Simulation summary

DFT-HSE06 gives Ga on Si's site next to N on O's site in alpha-quartz SiO2 in P3221 (charge +1, spin 1/2, about C1 symmetry, nucleus: N with 1 O at 1.33 Å, 1 Si at 1.82 Å and 1 Ga at 1.95 Å, part of the defect and with the most spin) an isotropic ¹⁴N hfcc of 38.8 MHz, a ¹⁴N anisotropic hyperfine constant b (A∥ = a + 2b) of 35.6 MHz, a ¹⁴N NQCC of 4.88 MHz, a quadrupolar asymmetry parameter η$_{Q}$ of 0.89, a net unpaired spin inside the atomic Voronoi polyhedron of 0.671 electrons and a s-orbital spin population in the atom's PAW sphere of 0.022 electrons.

DD-RSH-CAM predicts that O on P's site in zinc-blende InP in F-43m (remark: not converged with the cell's size; this method missed its lab check on levels) has a zero-phonon line for hole capture in charge state 0 of 0.97 eV, a d$_{FC}$ (hole capture, initial charge state 0) of 0.14 eV, an average phonon energy for hole capture in charge state 0 of 29 meV, a lower-bound Huang-Rhys factor for capture of a hole by the defect with charge 0 of 4.8, a classical barrier ΔE$_{b}$ for non-radiative hole capture in the 0 charge state of 1.24 eV and a peak photon energy emitted if hole capture by the 0 charge state is radiative of 0.83 eV.

r²SCAN+rVV10//rev-vdW-DF2 predicts that AlHCl2* → AlCl2* + H* on Al/Sc-terminated Al3Sc(111) (remark: the same calculation in rev-vdW-DF2 missed its lab check; the top lies below the separated reactants or products) has a barrier height from the adsorbed reactant to the transition state of -0.03 eV and an apparent activation energy relative to the gas-phase reactant of -1.82 eV.

ωB97X-D3(BJ) predicts that gaseous Co(CO)3(NO)⁻ (doublet, anion of: tricarbonyl(nitrosyl)cobalt) has a shortest central atom–ligand distance d(Co–C) of 1.764 Å, a longest Co–C distance from the central atom to a ligand of 1.784 Å, a Co–N distance of 1.810 Å, a smallest C–Co–C valence angle of 102 deg, a ∠(C–Co–C)_max of 112 deg and a smallest angle between Co–C and Co–N bonds at the same Co atom of 110 deg.

LAK on r²SCAN geometries gives an In atom (bonded to 5 O; 3.05 Å from the defect) at interstitial H (charge +1; as a hydroxyl; nearest metals In at 2.7 Å, In at 2.7 Å, In at 2.8 Å, In at 3.1 Å and In at 3.3 Å) in non-crystalline In$_{2}$O$_{3}$ (remark: such values missed their lab check, which had only other elements; a learned potential made the glass; includes a lasting rearrangement of the glass) a ¹¹⁵In nuclear quadrupole coupling constant (C_Q) of -191 MHz.

harmonic transition-state theory on r²SCAN+rVV10//rev-vdW-DF2 predicts that the reaction dmap* + H2O* → Hdmap* + OH* on Ni(111) (Hdmap: 1-dimethylamino-2-propanol, dmap: 1-dimethylamino-2-propoxide) (remark: the same calculation in rev-vdW-DF2 missed its lab check on barriers) has a log10 k$_{fwd}$ (s⁻¹ per site, unit coverages) at 200 °C of 5.7, a log10 k$_{fwd}$ (s⁻¹ per site, unit coverages) at 300 °C of 6.7, a log10 k$_{fwd}$ (s⁻¹ per site, unit coverages) at 400 °C of 7.3 and a log10 of the reverse rate constant in s⁻¹ at 300 °C, per site at unit coverages of 11.4.

scalar-relativistic r²SCAN gives an isolated system of one neutral calcium atom and one neutral lead atom (lowest electronic state found, interaction energy divided by the bare nuclear Coulomb repulsion) (remark: not checked against measurements) a screening function Φ(R = 0.7 Å) of 0.0223, a screening function Φ(R = 0.8 Å) of 0.0155 and a screening function Φ(R = 0.9 Å) of 0.0111.

r²SCAN+rVV10 predicts that the band of the bend of SiH bonded to three Si (24 modes per cell) on H-terminated Si(110) (one H per surface Si atom) (1.3 nm² surface cell) has a position of the band's lowest-lying mode in the harmonic approximation of 601 cm⁻¹, a harmonic frequency ω of the band's highest-frequency mode of 667 cm⁻¹, a harmonic frequency ω seen with the IR field perpendicular to the surface plane of 614 cm⁻¹ and an IR frequency in the harmonic approximation, with the E-field along the surface of 629 cm⁻¹.

ωB97M-V/C-PCM//B3LYP-D4 predicts that the aqueous cleavage of the Sn-N bond of Sn(OH)3-NHSn(OH)3 (a cluster model of the oxidised surface of a nitride of Sn) by HF with H3O⁺ (3 further explicit waters, etchant at 1 mol/L, its parts already together, a path on which the metal first binds the new group) (remark: this method missed its lab check; the change with temperature is unreliable; the metal has fewer neighbors than in many solids, so may react far more easily than its film; the metal may hold too few waters; ωB97M-V's barriers on metals are below measured ones; forms with a further bridge, which can be much lower, were left out) has a decadic logarithm of the Eyring–Polanyi rate per bond in s⁻¹ at 80 °C with the pre-formed etchant complex at 1 mol dm⁻³ of 0.0.

rev-vdW-DF2//r²SCAN+rVV10 predicts that the ligand transfer F* + SiCl4 → Cl* + SiFCl3, which hands Cl to the added Al atom (originally bonded to 5 F) on α-AlF$_{3}$(01$\bar{1}$2) with a single AlF$_{3}$ ad-unit (1.92 nm² supercell) (remark: not checked against measurements) has an E$_{ads}$ before reaction (negative = bound) of -0.53 eV, an energy change from the separated reactants to the products as adsorbed, desorption not included of -0.34 eV and an E$_{rxn}$ for the most stable form of the surface found, isolated reactants to isolated products of -0.16 eV.

DD-RSH-CAM gives Br on Ge's site in zinc-blende GeSi in F-43m (remark: a lower state may be missing; a charge may not be stable) a zero-phonon line for hole capture in charge state 0 of 0.69 eV, a d$_{FC}$ (hole capture, initial charge state 0) of 0.21 eV, an average phonon energy for hole capture in charge state 0 of 20 meV, a lower-bound Huang-Rhys factor for capture of a hole by the defect with charge 0 of 10.6, a classical barrier ΔE$_{b}$ for non-radiative hole capture in the 0 charge state of 0.28 eV and a peak photon energy emitted if hole capture by the 0 charge state is radiative of 0.49 eV.

harmonic transition-state theory on r²SCAN+rVV10//rev-vdW-DF2 gives SiF$_{3}$I* ⟶ SiF$_{2}$I* + F* at the Si-terminated (011) facet of IrSi (lattice constants b < a < c) (remark: the same calculation in rev-vdW-DF2 missed its lab check on barriers; the path may rise further; only an estimate, as no saddle converged; further bonds break past the saddle) a log10 k$_{fwd}$ (s⁻¹) at 200 °C of 7.9, a log10 k$_{fwd}$ (s⁻¹) at 300 °C of 8.7, a log10 k$_{fwd}$ (s⁻¹) at 400 °C of 9.2, a log10 of the reverse rate constant in s⁻¹ at 300 °C, per site at unit coverages of -6.8 and a reactive sticking coefficient at 300 °C (log10) of -3.4.

B2GP-PLYP-D3(BJ)//ωB97X-D3(BJ) gives the gas-phase dissociative electron attachment e⁻ + AlHMe2 → AlHMe⁻ + CH3 (remark: not checked against measurements) a thermodynamic energy threshold E$_{thr}$ at 0 K of 2.64 eV.

DD-PBE0 on HSE06 geometries gives a vacancy of O in monoclinic HfO2 in P21/c (charge +1, spin 1/2, on the O site with 3 Hf at a mean 2.08 Å, about C1 symmetry, nucleus: O with 4 Hf at 2.11 to 2.31 Å, 4.41 Å from the atom with the most spin) a ¹⁷O isotropic hyperfine coupling constant of -12.9 MHz, an axial component of the ¹⁷O hyperfine tensor, (A∥ − A$_{iso}$)/2 of -4.35 MHz, an e²qQ/h for ¹⁷O of -0.73 MHz and a net unpaired spin inside the atomic Voronoi polyhedron of 0.067 electrons.

r²SCAN-D4//ωB97X-D3(BJ) gives the gas-phase dissociative electron attachment e⁻ + RhCp(CO)(PF3) → RhCp(CO)⁻ + PF3 (remark: not checked against measurements) a thermodynamic energy threshold E$_{thr}$ at 0 K of 0.93 eV.

ωB97M(2)//PBE0-D3(BJ) predicts that the gas-phase reaction ZnH(NEt2) → ZnH + NEt2 (remark: not checked against measurements) has an enthalpy of bond dissociation at 298 K of 311.2 kJ/mol.